First-principles data

Calculations on electrons in BaAg2SnSeS3 (space group P1) with HSE06 with spin–orbit coupling yield a Seebeck coefficient S at room temperature and doping concentration 1e+18 cm⁻³ of -340 μV/K, a Seebeck coefficient S at room temperature and doping concentration 1e+19 cm⁻³ of -158 μV/K and a Seebeck coefficient S at room temperature and doping concentration 1e+20 cm⁻³ of -44 μV/K. Calculations on electron transport in tetragonal Be₂TeSe (space group I4̄2d, No. 122) with HSE06 with spin–orbit coupling yield a Seebeck coefficient S at room temperature and doping concentration 1e+18 cm⁻³ of -470 μV/K, a Seebeck coefficient S at room temperature and doping concentration 1e+19 cm⁻³ of -276 μV/K, a Seebeck coefficient S at room temperature and doping concentration 1e+20 cm⁻³ of -108 μV/K and a Seebeck coefficient S at room temperature and doping concentration 1e+21 cm⁻³ of -27 μV/K. Calculations on electron transport in tetragonal Ag₂HgGeTe₄ (space group I4̄, No. 82) with HSE06 with spin–orbit coupling yield a Seebeck coefficient S at room temperature and doping concentration 1e+18 cm⁻³ of -134 μV/K, a Seebeck coefficient S at room temperature and doping concentration 1e+19 cm⁻³ of -48 μV/K and a Seebeck coefficient S at room temperature and doping concentration 1e+20 cm⁻³ of -56 μV/K. Calculations on electron transport in monoclinic Li₅NbO₅ (space group C2/c, No. 15) with r2SCAN with spin–orbit coupling yield a Seebeck coefficient S at room temperature and doping concentration 1e+18 cm⁻³ of -487 μV/K, a Seebeck coefficient S at room temperature and doping concentration 1e+19 cm⁻³ of -291 μV/K, a Seebeck coefficient S at room temperature and doping concentration 1e+20 cm⁻³ of -121 μV/K and a Seebeck coefficient S at room temperature and doping concentration 1e+21 cm⁻³ of -51 μV/K. With r2SCAN with spin–orbit coupling, we obtain for p-type transport in monoclinic Na₂Ca(SO₄)₂ (space group C2/c, No. 15) (remark: The holes are so heavy that they may hop rather than move in bands, which the calculation assumes) a Seebeck coefficient S at room temperature and doping concentration 1e+18 cm⁻³ of 760 μV/K, a Seebeck coefficient S at room temperature and doping concentration 1e+19 cm⁻³ of 561 μV/K, a Seebeck coefficient S at room temperature and doping concentration 1e+20 cm⁻³ of 363 μV/K and a Seebeck coefficient S at room temperature and doping concentration 1e+21 cm⁻³ of 166 μV/K. Calculations on electron transport in orthorhombic CuGaO₂ (space group Pna2₁, No. 33) with r2SCAN with spin–orbit coupling (remark: The undoped crystal's own electrons and holes change the coefficient by 10 μV/K or more up to 10¹⁹ per cm³ at 600 K and up to 10¹⁹ at 900 K, and the second set's often at heavier doping and lower temperature too. Those values hang on the gap, and on giving electrons and holes the same relaxation time. r2SCAN usually makes a gap too narrow. HSE06 gives these bands a gap of 1.53 eV) yield a Seebeck coefficient S at room temperature and doping concentration 1e+18 cm⁻³ of -478 μV/K, a Seebeck coefficient S at room temperature and doping concentration 1e+19 cm⁻³ of -283 μV/K, a Seebeck coefficient S at room temperature and doping concentration 1e+20 cm⁻³ of -109 μV/K and a Seebeck coefficient S at room temperature and doping concentration 1e+21 cm⁻³ of -22 μV/K. Calculations on electron transport in tetragonal Mg₂Rh₅GaB₂ (space group P4/mbm, No. 127) with r2SCAN with spin–orbit coupling (remark: The undoped crystal's own electrons and holes change the coefficient by 10 μV/K or more up to 10²¹ per cm³ at 300 K, up to 10²¹ at 600 K and up to 10²¹ at 900 K, and the second set's often at heavier doping and lower temperature too. Those values, of which some even have their sign reversed, hang on the overlap, and on giving electrons and holes the same relaxation time. r2SCAN can close a real gap) yield a Seebeck coefficient S at room temperature and doping concentration 1e+18 cm⁻³ of 11 μV/K, a Seebeck coefficient S at room temperature and doping concentration 1e+19 cm⁻³ of 11 μV/K, a Seebeck coefficient S at room temperature and doping concentration 1e+20 cm⁻³ of 11 μV/K and a Seebeck coefficient S at room temperature and doping concentration 1e+21 cm⁻³ of 11 μV/K. With r2SCAN with spin–orbit coupling, we obtain for p-type transport in rhombohedral Sc₂(SO₄)₃ (space group R3̄c, No. 167) a Seebeck coefficient S at room temperature and doping concentration 1e+18 cm⁻³ of 622 μV/K, a Seebeck coefficient S at room temperature and doping concentration 1e+19 cm⁻³ of 425 μV/K, a Seebeck coefficient S at room temperature and doping concentration 1e+20 cm⁻³ of 235 μV/K and a Seebeck coefficient S at room temperature and doping concentration 1e+21 cm⁻³ of 89 μV/K.